Computed values

crystal  symmetry  theory  remark  calculated band gap [eV]
FeTa4Ge3  I4/mcm  DFT-r2SCAN  -  0.00
Ga2LiCsH8  R-3  DFT-r2SCAN  -  5.46
Ga2Pr  P6/mmm  DFT-r2SCAN  4f levels left out  0.00
CrGePO  P4/nmm  DFT-HSE06  -  0.00
Zn2Ag10La  Fmmm  DFT-r2SCAN  -  0.00
Pb8O13P2  C2/m  r²SCAN+rVV10  -  2.46
Sc6RhZn2  Immm  DFT-r2SCAN  -  0.00
RuPmRa2O6  Fm-3m  DFT-r2SCAN  4f levels left out  1.01
PtCdF6  P-31c  DFT-r2SCAN  -  2.78
NaPuCl6  P-31m  DFT-HSE06  -  2.15
SnZnMg2  Fm-3m  DFT-r2SCAN  -  0.00
Pt2ZrMgSb2  I-42d  DFT-HSE06  -  0.57
TaW7  R-3m  DFT-r2SCAN  -  0.00
Ni5Ca6O15  P2_1  DFT-HSE06  -  2.48
β-HfB2O5  -  GW (G₀W₀@r²SCAN)  -  7.19
NaCaTlPb  F-43m  DFT-HSE06  -  0.00
Mg3Ba2F10  C2/m  DFT-HSE06  -  9.48
Sc2SrSe4  P2/m  r²SCAN+rVV10  -  1.09
U2PmCs3S6  C2/m  DFT-HSE06  4f levels left out  0.35
LiTiO(PO4)  Pnma  DFT-HSE06  -  5.08
Ru3Mn5  Cmmm  DFT-r2SCAN  -  0.00
Au2Sr  Imma  DFT-r2SCAN  -  0.00
SrTl2O2  R-3m  DFT-HSE06  -  2.42
Na2Sc2Bi2O  I4/mmm  DFT-HSE06  -  0.00
UAc3O6Cl3  P6_3/m  DFT-r2SCAN  -  1.91
GaPd3Y3  C2/m  DFT-r2SCAN  -  0.00
PuBaNaCl6  P-31c  DFT-HSE06  -  3.72
Pd3MgBa2As4  P-4m2  DFT-HSE06  -  0.00
Tl2MnF5  P4/mmm  DFT-HSE06  -  3.75
Zn3Sr2As2O2  I4/mmm  GW (G₀W₀@r²SCAN)  -  1.71
Ni4AuIn  F-43m  DFT-HSE06  -  0.00
V4O9  Cmmm  DFT-HSE06  -  1.87